## CoCp2 adsorbed on Co(0001)
rev-vdW-DF2 results
d_max(Co-C) within the adsorbate: 2.07 Å
r_max(C–C), adsorbate-internal bonds: 1.44 Å